DFT results

- Mg(ClO4)2·2H2O [C2/m], (20-1) surface, ending in 2 H over O: r2SCAN+rVV10 out-of-plane displacement of outer hydrogen atoms (positive away from the slab centre) -0.50 Å
- LaIrSiN [P4/nmm], (101) surface, ending in La over Ir: r²SCAN out-of-plane displacement of outer lanthanum atoms (positive away from the slab centre) -0.34 Å
- Cu5V2O10 [P21/c], (001) surface, ending in Cu over 2 O, CuO and CuVO: r²SCAN out-of-plane displacement of outer copper atoms (positive away from the slab centre) -0.28 Å
- L21 Co$_2$MnSi, (110)-oriented surface, outermost layer Co$_2$MnSi, subsurface Co$_2$MnSi: r²SCAN out-of-plane displacement of outer cobalt atoms (positive away from the slab centre) 0.00 Å, out-of-plane displacement of outer manganese atoms (positive away from the slab centre) 0.07 Å, out-of-plane displacement of outer silicon atoms (positive away from the slab centre) -0.09 Å
- Cu2FeGeSe4 [I-42m], (101) surface, ending in half a plane of Ge over Se: r²SCAN out-of-plane displacement of outer germanium atoms (positive away from the slab centre) -0.86 Å
- GaAlF$_6$ [R$\bar{3}$], (01$\bar{1}$2)-oriented surface, outermost layer F, subsurface 2 F: r²SCAN out-of-plane displacement of outer fluorine atoms (positive away from the slab centre) 0.01 Å
- BaZn$_2$V$_2$O$_8$ [P$\bar{3}$], (10$\bar{1}$0)-oriented surface, outermost layer half a plane of Ba, subsurface O: r²SCAN out-of-plane displacement of outer barium atoms (positive away from the slab centre) -0.35 Å
- MgCd [Pmma], (100) surface, ending in MgCd over MgCd: r²SCAN out-of-plane displacement of outer magnesium atoms (positive away from the slab centre) 0.12 Å, out-of-plane displacement of outer cadmium atoms (positive away from the slab centre) 0.11 Å
- La2IrPd3Ga4 [P-4m2], (112) surface, ending in PdGa over La2IrPdGa2: r²SCAN out-of-plane displacement of outer palladium atoms (positive away from the slab centre) -0.44 Å, out-of-plane displacement of outer gallium atoms (positive away from the slab centre) -0.05 Å
- Sr$_2$MnTiO$_6$ [Fm$\bar{3}$m], (111)-oriented surface, outermost layer half a plane of Mn, subsurface SrO$_3$: r2SCAN+U out-of-plane displacement of outer manganese atoms (positive away from the slab centre) -0.30 Å
- BaSr$_2$V$_2$O$_8$ [R$\bar{3}$m], (10$\bar{1}$1)-oriented surface, outermost layer half a plane of Ba, subsurface Sr: r²SCAN out-of-plane displacement of outer barium atoms (positive away from the slab centre) -0.40 Å
- Mg$_3$Nb$_2$O$_8$ [C2/m], (111)-oriented surface, outermost layer half a plane of O, subsurface half a plane of O and Mg: r²SCAN out-of-plane displacement of outer oxygen atoms (positive away from the slab centre) 0.00 Å
- lead magnesium tungstate [Fm$\bar{3}$m], (110)-oriented surface, outermost layer 2 O, subsurface Pb$_2$MgWO$_2$: r²SCAN out-of-plane displacement of outer oxygen atoms (positive away from the slab centre) 0.01 Å
- Er$_2$RuIn [P4/mmm], (100)-oriented surface, outermost layer half a plane of Er, subsurface RuIn: r²SCAN out-of-plane displacement of outer erbium atoms (positive away from the slab centre) -0.17 Å
- YAlSi [Cmcm], (001) surface, ending in half a plane of Al over YSi: r²SCAN out-of-plane displacement of outer aluminum atoms (positive away from the slab centre) -0.17 Å
- YNi2Si [Pnma], (100) surface, ending in Y over Si: r²SCAN out-of-plane displacement of outer yttrium atoms (positive away from the slab centre) -0.13 Å
- Cs$_2$MgCl$_4$ [Pnma], (101)-oriented surface, outermost layer 2 Cl, subsurface Cs and Cl: r2SCAN+rVV10 out-of-plane displacement of outer chlorine atoms (positive away from the slab centre) -0.04 Å
- Mg$_6$In$_5$Sn [Immm], (100)-oriented surface, outermost layer Mg$_6$In$_5$Sn, subsurface Mg$_6$In$_5$Sn: r²SCAN out-of-plane displacement of outer indium atoms (positive away from the slab centre) 0.11 Å, out-of-plane displacement of outer magnesium atoms (positive away from the slab centre) 0.03 Å, out-of-plane displacement of outer tin atoms (positive away from the slab centre) 0.01 Å
- YPdZn$_2$ [Cmcm], (001)-oriented surface, outermost layer Zn, subsurface YPd: r²SCAN out-of-plane displacement of outer zinc atoms (positive away from the slab centre) -0.08 Å
- orthorhombic PdS2 [Pbca], (001) surface, ending in S over Pd: r2SCAN+rVV10 out-of-plane displacement of outer sulfur atoms (positive away from the slab centre) 0.02 Å
- TaSn$_2$ [Fddd], (011)-oriented surface, outermost layer Sn, subsurface Ta: r²SCAN out-of-plane displacement of outer tin atoms (positive away from the slab centre) -0.07 Å
- HoOs2Si2 [I4/mmm], (001) surface, ending in half a plane of Ho over Si: r²SCAN out-of-plane displacement of outer holmium atoms (positive away from the slab centre) -0.46 Å
- Hf5NiSn3 [P63/mcm], (10-10) surface, ending in Sn over Hf: r²SCAN out-of-plane displacement of outer tin atoms (positive away from the slab centre) 0.04 Å
- trititanium aluminide [P6$_3$/mmc], (10$\bar{1}$0)-oriented surface, outermost layer 2 Ti, subsurface TiAl: r²SCAN out-of-plane displacement of outer titanium atoms (positive away from the slab centre) -0.08 Å
- ScAlCO [R$\bar{3}$m], (10$\bar{1}$1)-oriented surface, outermost layer half a plane of Sc, subsurface O: r²SCAN out-of-plane displacement of outer scandium atoms (positive away from the slab centre) -0.16 Å
- FeNi$_3$ [P6$_3$/mmc], (10$\bar{1}$0)-oriented surface, outermost layer FeNi, subsurface 2 Ni: r²SCAN out-of-plane displacement of outer nickel atoms (positive away from the slab centre) -0.10 Å, out-of-plane displacement of outer iron atoms (positive away from the slab centre) -0.12 Å
- YCoGe [Pnma], (100)-oriented surface, outermost layer Y, subsurface Co: r²SCAN out-of-plane displacement of outer yttrium atoms (positive away from the slab centre) -0.19 Å
- VPt$_8$ [I4/mmm], (100)-oriented surface, outermost layer Pt, subsurface 2 Pt: r²SCAN out-of-plane displacement of outer platinum atoms (positive away from the slab centre) -0.17 Å
- BaMg$_2$O$_3$ [Immm], (011)-oriented surface, outermost layer half a plane of Ba, subsurface O: r²SCAN out-of-plane displacement of outer barium atoms (positive away from the slab centre) -0.22 Å
- TbIrSi [Pnma], (100)-oriented surface, outermost layer half a plane of Tb, subsurface Ir, Si, Si, Ir, 2 Tb and Ir: r²SCAN out-of-plane displacement of outer terbium atoms (positive away from the slab centre) -0.19 Å
- Hf$_2$ZrN$_2$ [R$\bar{3}$m], (0001)-oriented surface, outermost layer Hf, subsurface N: r²SCAN out-of-plane displacement of outer hafnium atoms (positive away from the slab centre) -0.03 Å
- TiFeP [Pnma], (001)-oriented surface, outermost layer Ti, subsurface P: r²SCAN out-of-plane displacement of outer titanium atoms (positive away from the slab centre) -0.11 Å